When the gas-phase dissociation PbI3⁺ (rearranged) → PbI2⁺ (rearranged) + I is calculated with ωB97M-V//ωB97X-D3(BJ) (remark: not checked against measurements), the dissociation energy at 0 K is 1.38 eV.
When gas-phase elimination of atomic chlorine from CF2Cl⁺ yielding CF2⁺ is calculated with ωB97M-V//ωB97X-D3(BJ) (remark: not checked against measurements), the dissociation energy at 0 K is 5.03 eV.
We ran ωB97M-V//ωB97X-D3(BJ) on the reaction SiOCl(OH)⁺(g) → SiO(OH)(g) + Cl⁺(g) (remark: not checked against measurements) and found that its dissociation energy at 0 K is 7.03 eV.
We ran ωB97M-V//ωB97X-D3(BJ) on the gas-phase dissociation IrO2Cl⁻ → IrO2⁻ + Cl (remark: not checked against measurements) and found that its dissociation energy at 0 K is 2.60 eV.
When the gas-phase dissociation YCl2(NHMe)⁺ → YCl(NHMe)⁺ + Cl is calculated with ωB97M-V//ωB97X-D3(BJ) (remark: not checked against measurements), the dissociation energy at 0 K is 2.98 eV.
We ran ωB97M-V//ωB97X-D3(BJ) on gas-phase elimination of an atomic oxygen anion from W(O)H2⁻ to leave WH2 (remark: not checked against measurements; a ground state's spin is unsure) and found that its dissociation energy at 0 K is 7.39 eV.
We ran ωB97M-V//ωB97X-D3(BJ) on the gas-phase dissociation InCl2(StBu)⁻ → InCl2 + StBu⁻ (remark: not checked against measurements) and found that its dissociation energy at 0 K is 2.83 eV.
We ran ωB97M-V//ωB97X-D3(BJ) on gas-phase elimination of atomic oxygen from NbOCl2⁺ yielding NbCl2⁺ (remark: not checked against measurements) and found that its dissociation energy at 0 K is 6.51 eV.
We ran ωB97M-V//ωB97X-D3(BJ) on the reaction BH(OH)2⁺(g) → B(OH)2(g) + H⁺(g) (remark: not checked against measurements) and found that its dissociation energy at 0 K is 6.86 eV.
When the gas-phase dissociation GeF(dmamp)⁺ → Ge(dmamp) + F⁺ (dmamp: 1-dimethylamino-2-methyl-2-propoxo) is calculated with ωB97M-V//ωB97X-D3(BJ) (remark: not checked against measurements), the dissociation energy at 0 K is 15.07 eV.
When bond cleavage in isolated Mo(CO)3(PF3)⁻ giving Mo(CO)3 + PF3⁻ is calculated with ωB97M-V//ωB97X-D3(BJ) (remark: not checked against measurements), the dissociation energy at 0 K is 3.50 eV.
When the gas-phase dissociation SnFI3⁺ → SnFI2 + I⁺ is calculated with ωB97M-V//ωB97X-D3(BJ) (remark: not checked against measurements), the dissociation energy at 0 K is 2.99 eV.
We ran ωB97M-V//ωB97X-D3(BJ) on gas-phase elimination of atomic fluorine from S2F2⁺ yielding SSF⁺ (parent molecule: disulfur difluoride) (remark: not checked against measurements) and found that its dissociation energy at 0 K is 2.17 eV.
We ran ωB97M-V//ωB97X-D3(BJ) on the gas-phase dissociation ZnCl(OMe)⁺ → Zn(OMe)⁺ + Cl (remark: not checked against measurements) and found that its dissociation energy at 0 K is 3.17 eV.
We ran ωB97M-V//ωB97X-D3(BJ) on the gas-phase dissociation MeNO2⁻ → NO2⁻ + CH3 (parent molecule: nitromethane) (remark: not checked against measurements) and found that its dissociation energy at 0 K is 0.55 eV.
When the gas-phase dissociation ZrCpF3⁻ → ZrCpF2 + F⁻ is calculated with ωB97M-V//ωB97X-D3(BJ) (remark: not checked against measurements), the dissociation energy at 0 K is 3.29 eV.